DFT results

Compound & Symmetry & System & Theory & Remark & Result \\
\hline
TiN & Fm-3m & randomly placed Ru atoms on Ti sites, 2.9 per 100 lattice sites, or 6% of the Ti sites & PBEsol & - & theoretical density 5.77 g/cc; volume change relative to the perfect crystal with the same number of lattice sites (uncertainty at least 0.5 percentage points) 0.2 % \\
beryllium- and germanium-codoped wurtzite GaN, with 25% and 25% of cation sites occupied, respectively & - & fully relaxed Ga$_{24}$Be$_{12}$Ge$_{12}$N$_{48}$ supercell, one special quasi-random structure & r2SCAN+rVV10 & - & calculated density 5.588 g/cc; effective polar-mode frequency perpendicular to the c-axis 566 1/cm; effective polar-mode frequency along the c-axis 551 1/cm \\
monoclinic P21/c ZrO$_2$ co-doped with Ga (3.12%) and V (3.12%) on the cation sublattice & - & fully relaxed Zr$_{30}$GaVO$_{64}$ supercell, one special quasi-random structure & r2SCAN+rVV10 & - & calculated density 5.764 g/cc; effective polar-mode frequency 341 1/cm \\
non-crystalline Ru$_{48}$Mo$_{12}$N$_{40}$ & - & generated by melt quenching & PBEsol & some light atoms bonded to each other; not fully relaxed; a learned potential made the glass & mass per unit volume 9.19 g/cc \\
charge-compensated La/Y co-doped polar orthorhombic Hf$_{0.5}$Zr$_{0.5}$O$_2$ (Pca2_1) with La on 6.25% and Y on 6.25% of cation sites and vacancies on 3.12% of O sites & - & fully relaxed Hf$_{14}$Zr$_{14}$La$_2$Y$_2$O$_{62}$ supercell, one special quasi-random structure & r2SCAN+rVV10 & - & calculated density 7.836 g/cc; effective polar-mode frequency 286 1/cm \\
Mo$_3$Si (trimolybdenum silicide) & Pm$\bar{3}$n & randomly distributed substitutional F on Mo sites, concentration 8% on the molybdenum sublattice, 6.2 per 100 sites overall & PBEsol & many defects may have changed form on relaxing & theoretical density 8.69 g/cc; volume change relative to the perfect crystal with the same number of lattice sites (uncertainty at least 0.5 percentage points) -0.6 % \\
tetragonal (P42/nmc) HfO2 with Ag on 6.25% of the cation sites and compensating vacancies on 4.69% of the O sites & - & stress-free, one quasi-random Hf30Ag2O61 cell & r2SCAN+rVV10 & the tetragonal cell is distorted, and is tetragonal only on average & calculated density 10.246 g/cc; effective polar-mode frequency 259 1/cm \\
solid Fe(C17H29)(C17H23) (C17H29 has SMILES CC(C)(C)c1cc(C(C)(C)C)[c-](C(C)(C)C)c1, C17H23 has SMILES CC(C)(C)c1c[c-](C(C)(C)C)c2ccccc12) & - & molecular crystal, sp. gr. P21/c, Z(primitive) = 4 & rev-vdW-DF2 & - & crystal density 1.190 g/cc; unique-axis lattice constant 15.102 Å \\
Al-doped m-ZrO$_2$ (P21/c), 12.5 cat% Al, with 3.12% compensating O vacancies & - & epitaxially strained to the (001) plane of the polar phase at -2% biaxial strain, in its own lowest-energy orientation, single Zr$_{28}$Al$_4$O$_{62}$ SQS & r2SCAN+rVV10 & - & calculated density 5.701 g/cc; effective polar-mode frequency 323 1/cm \\
solid Cr(C13H14)(CO)3 (C13H14 has SMILES C=CCC1=C(C)Cc2ccccc21) & - & molecular crystal, sp. gr. P21/c, Z(primitive) = 4 & rev-vdW-DF2 & - & crystal density 1.490 g/cc; unique-axis lattice constant 13.140 Å \\
polar orthorhombic (Pca21) ZrO2 with Ca on 6.25% of the cation sites and Nb on 12.5% of the cation sites & - & stress-free, one quasi-random Zr26Nb4Ca2O64 cell & r2SCAN+rVV10 & - & calculated density 5.889 g/cc; effective polar-mode frequency 287 1/cm \\
Al (aluminum) & Fm$\bar{3}$m & randomly distributed substitutional In on Al sites, c = 5.8/100 per lattice site & PBEsol & - & theoretical density 3.16 g/cc; volume change relative to the perfect crystal with the same number of lattice sites (uncertainty at least 0.5 percentage points) 3.8 % \\
solid Cr(C17H23)2 (C17H23 has SMILES CC(C)(C)c1c[c-](C(C)(C)C)c2ccccc12) & - & molecular crystal, space group P21/c, 4 formula units per primitive cell & rev-vdW-DF2 & - & crystal density 1.224 g/cc; unique-axis lattice constant 9.594 Å \\
solid Sn(C8H16NS2)2(C6H5)2 (C8H16NS2 has SMILES CCCCCCN(C)C(=S)[S-], C6H5 has SMILES [c-]1ccccc1) & - & molecular crystal, sp. gr. C2/c, Z(primitive) = 6 & rev-vdW-DF2 & - & crystal density 1.461 g/cc; unique-axis lattice constant 17.514 Å \\
solid Ga2(C7H16NO2)2(Me)4 (C7H16NO2 has SMILES COCCNCC(C)(C)[O-]) & - & molecular solid, P$\bar{1}$, 2 f.u. per primitive cell, assumed isostructural with the aluminum analogue & rev-vdW-DF2 & - & crystal density 1.351 g/cc \\
polar orthorhombic (Pca21) ZrO2 with La on 12.5% of the cation sites and W on 6.25% of the cation sites & - & stress-free, one quasi-random Zr26La4W2O64 cell & r2SCAN+rVV10 & - & calculated density 6.322 g/cc; effective polar-mode frequency 269 1/cm \\
solid Co(C12H12) (C12H12 has SMILES c1c[cH-]c(CCc2ccc[cH-]2)c1) & - & molecular crystal, sp. gr. P$\bar{3}$c1, Z(primitive) = 18 & rev-vdW-DF2 & - & crystal density 1.654 g/cc; lattice constant a 24.607 Å; lattice constant c 7.414 Å \\
CoSi$_2$ (cobalt disilicide) & Fm$\bar{3}$m & randomly distributed substitutional Al on Si sites, concentration 4% on the silicon sublattice, 2.9 per 100 sites overall & PBEsol & - & theoretical density 5.06 g/cc; volume change relative to the perfect crystal with the same number of lattice sites (uncertainty at least 0.5 percentage points) 0.6 % \\
HfO$_2$ (polar orthorhombic, No. 29) doped with Ba and Ta on 6.25% and 12.5% of the cation sites respectively & - & fully relaxed Hf$_{26}$Ta$_4$Ba$_2$O$_{64}$ supercell, one special quasi-random structure & r2SCAN+rVV10 & - & calculated density 10.231 g/cc; effective polar-mode frequency 289 1/cm \\
solid Zn(C17H32N3)2 (C17H32N3 has SMILES CCN(CC)C(=NC1CCCCC1)[N-]C1CCCCC1) & - & molecular crystal, sp. gr. P21/c, Z(primitive) = 4 & rev-vdW-DF2 & - & crystal density 1.199 g/cc; unique-axis lattice constant 9.880 Å \\
monoclinic (P21/c) HfO2 with La on 6.25% of the cation sites and compensating vacancies on 1.56% of the O sites & - & clamped to the polar phase's (001) plane at 0% biaxial strain, in its own lowest orientation, one quasi-random Hf30La2O63 cell & r2SCAN+rVV10 & - & calculated density 9.971 g/cc; effective polar-mode frequency 333 1/cm \\
wurtzite ZnO with Cd on 8.33% of the cation sites & - & (0001) film at +2% biaxial strain, one quasi-random Zn44Cd4O48 cell & r2SCAN+rVV10 & - & calculated density 5.801 g/cc; effective polar-mode frequency perpendicular to the c-axis 386 1/cm; effective polar-mode frequency along the c-axis 349 1/cm \\
Ru (ruthenium) & P6$_3$/mmc & randomly distributed substitutional Rh on Ru sites, c = 6.2/100 per lattice site & PBEsol & - & theoretical density 12.7 g/cc; volume change relative to the perfect crystal with the same number of lattice sites (uncertainty at least 0.5 percentage points) 0.0 % \\
La,Si-codoped t-HfO$_2$ (P42/nmc) with 12.5% La and 6.25% Si on the cation sublattice and 3.12% of O sites vacant for charge compensation & - & fully relaxed Hf$_{26}$La$_4$Si$_2$O$_{62}$ supercell, one special quasi-random structure & r2SCAN+rVV10 & the tetragonal cell is distorted, and is tetragonal only on average & calculated density 9.460 g/cc; effective polar-mode frequency 264 1/cm \\
Al$_2$La & Fd$\bar{3}$m & site-exchange disorder, degree of long-range order η = 0.01, 1 for perfect order, 0 for a random alloy & PBEsol & the lattice partly rebuilt itself on relaxing; a cell changed shape, which a film might not allow; not fully relaxed & theoretical density 4.51 g/cc; volume change relative to the perfect crystal with the same number of lattice sites (uncertainty at least 0.5 percentage points) 8.5 % \\
solid C3H6AsN (SMILES C[As](C)C#N) & - & molecular crystal, sp. gr. P$\bar{1}$, Z(primitive) = 2 & rev-vdW-DF2 & - & crystal density 1.798 g/cc \\
HfO$_2$ in the monoclinic P21/c phase with cation-site fractions of 3.12% Al and 3.12% Sc and a compensating O-site vacancy fraction of 1.56% & - & fully relaxed Hf$_{30}$AlScO$_{63}$ supercell, one special quasi-random structure & r2SCAN+rVV10 & - & calculated density 9.810 g/cc; effective polar-mode frequency 345 1/cm \\
W (tungsten) & Im$\bar{3}$m & randomly distributed substitutional Cu on W sites, c = 3.0/100 per lattice site & PBEsol & - & theoretical density 19.4 g/cc; volume change relative to the perfect crystal with the same number of lattice sites (uncertainty at least 0.5 percentage points) -0.6 % \\
TiSi (titanium monosilicide) & Pnma & site-exchange disorder, long-range order parameter S = 0.50 (S = 1 fully ordered, S = 0 fully random), ferromagnetic starting moments & PBEsol & the lattice partly rebuilt itself on relaxing; a cell changed shape, which a film might not allow; relaxed without spin & theoretical density 4.20 g/cc; volume change relative to the perfect crystal with the same number of lattice sites (uncertainty at least 0.5 percentage points) 3.5 % \\
CuAl$_2$ (copper dialuminide) & I4/mcm & randomly distributed B interstitials, c = 2.9/100 per lattice site & PBEsol & the interstitials may not be on their most stable site & theoretical density 4.47 g/cc; volume change relative to the perfect crystal with the same number of lattice sites (uncertainty at least 0.5 percentage points) 1.5 % \\
solid Ga2(C5H10N)2(Me)4 (C5H10N has SMILES [NH-]C1CCCC1) & - & molecular crystal, space group P21, hypothetical packing copied from the Al analogue & rev-vdW-DF2 & - & crystal density 1.430 g/cc; unique-axis lattice constant 12.056 Å; lowest optical phonon frequency at Γ 15 1/cm \\